1. LaOs2 in P63/mmc, r2SCAN structure: r²SCAN ballistic conductance per area (across the (0001) plane) 0.525 ×10¹⁵ S/m², ballistic conductance per area (across the (10-10) plane) 0.606 ×10¹⁵ S/m², ballistic conductance per area (across the (11-20) plane) 0.615 ×10¹⁵ S/m², ballistic conductance per area (across the (10-11) plane) 0.625 ×10¹⁵ S/m²